When Mg3Se2S (No. 9) is calculated with r²SCAN+rVV10, the mean atomic volume is 24.8 A^3/atom.